U$_2$Cm$_3$O$_{10}$ [Cm] / r2SCAN+U / hole mass along the b-axis 1.9 mₑ / m$_h$ at 8° to the (001) plane normal 2.4 mₑ / m$_h$* (8° from a) 6.3 mₑ
PdC$_{10}$N$_2$H$_8$Br$_2$Cl$_2$ [P$\bar{1}$] / r2SCAN+rVV10 / hole mass 18° off the (010) normal 46 mₑ
BaCdHSb [P4/nmm] / r2SCAN+rVV10 / hole effective mass m$_h$* in the (001) plane 0.68 mₑ / m*$_h$,∥c 0.16 mₑ
Br$_6$CdCl$_2$Sr$_3$ [C2/m] / r2SCAN+rVV10 / m$_h$ at 14° to the (001) plane normal 2.9 mₑ / hole mass along the b-axis 8.0 mₑ / m$_h$* (14° from a) 15 mₑ
Na2Pb2(CO3)3 [Amm2] / DFT-r2SCAN / a-axis hole mass m$_h$,a 0.88 mₑ / hole mass along the b-axis 1.0 mₑ / m*$_h$,∥c 2.6 mₑ
H$_8$N$_2$O$_{13}$P$_4$Ti [P$\bar{1}$] / r2SCAN+rVV10 / m$_h$* (16° from a) 13 mₑ / hole mass 18° off the (010) normal 36 mₑ
apatite-type Ba$_5$FMn$_3$O$_{12}$ / r2SCAN+U / hole effective mass m$_h$* in the (001) plane 19 mₑ / m*$_h$,∥c 4.7 mₑ
Cs$_2$Na$_2$Se$_4$Th [C2/m] / r2SCAN+rVV10 / hole mass along the b-axis 1.3 mₑ / m$_h$* (4° from a) 2.2 mₑ / m$_h$ at 4° to the (001) plane normal 10 mₑ
HfO$_9$Rh$_2$Sr$_4$ [P321] / DFT-r2SCAN / m*$_h$,∥c 3.6 mₑ
KLiSe$_2$Zn [I$\bar{4}$m2] / DFT-r2SCAN / hole effective mass m$_h$* in the (001) plane 1.5 mₑ / m*$_h$,∥c 0.80 mₑ
AuLa$_4$NaO$_8$ [Cmmm] / DFT-r2SCAN / m*$_h$,∥c 2.3 mₑ / a-axis hole mass m$_h$,a 2.3 mₑ
BiCuMgS$_3$ [P2$_1$/m] / DFT-r2SCAN / hole mass along the b-axis 0.49 mₑ / effective hole mass 16° away from the [10$\bar{1}$] direction 7.1 mₑ / effective hole mass 12° away from the [101] direction 44 mₑ
Cl$_8$KPb$_2$Tl [P2/m] / r2SCAN+rVV10 / effective hole mass 13° away from the [101] direction 0.56 mₑ / effective hole mass 15° away from the [10$\bar{1}$] direction 2.1 mₑ / hole mass along the b-axis 2.4 mₑ
Cs$_5$IP$_2$ [I4/mcm] / r2SCAN+rVV10 / hole effective mass m$_h$* in the (001) plane 0.54 mₑ
La$_2$Na$_3$Se$_6$Y [C2/m] / r2SCAN+rVV10 / effective hole mass 18° away from the [10$\bar{1}$] direction 0.80 mₑ / effective hole mass 23° away from the [101] direction 2.0 mₑ / hole mass along the b-axis 2.1 mₑ
Bi2InO4F [C2/m] / DFT-r2SCAN / m$_h$ at 16° to the (001) plane normal 1.1 mₑ / hole mass along the b-axis 1.5 mₑ / m$_h$* (16° from a) 6.5 mₑ